potassium manganese iodide K2MnI5 [I4mm, #107], (100) surface plane, 4.2 Å film by PBEsol+DMFT → computed bandgap 0.7 eV
Pt-Pd-Sn compound PtPd8Sn2, film, in (001) orientation,, about 12 Å thick (on the ordered crystal's own axes), with Cu for the outermost Pd by HSE12s → computed bandgap 0.0 eV
AlInGa6Te6S2 [Cm, #8] by HSE06+D3 → computed bandgap 1.3 eV
KTlI2 [R-3m], (11-20) surface, 4.9 Å film by GGA-PBEsol → computed bandgap 3.4 eV
tantalum cobalt boride Ta2Co6B [Fm-3m, #225], (111) surface plane, 12.7 Å film by GGA-PBEsol → computed bandgap 0.0 eV
MgAgBi [F-43m], (110) surface, 21.1 Å film by r²SCAN → computed bandgap 0.0 eV
Mn-Pt-Fe compound MnPt4Fe5 [P4/m, #83] by GGA-PBEsol → computed bandgap 0.0 eV
SnGe3Se3Te [R3m], (11-20) surface, 6.1 Å film by HISS+SOC → computed bandgap 1.3 eV
potassium aluminum sulfide KAlS2 [C2/c, #15] by HSE → computed bandgap 4.5 eV
CoTeI [P21/m], sheet, 2 layers by LDA → computed bandgap 0.4 eV
ScInGaAlN4 [Pm] by r²SCANh → computed bandgap 2.9 eV
zirconium sulfide ZrS3 [P2_1/m, #11] by HSE06+D3(BJ) → computed bandgap 2.0 eV [measured: optical gap 2.17 eV (monoclinic, single crystal, optical transmission)]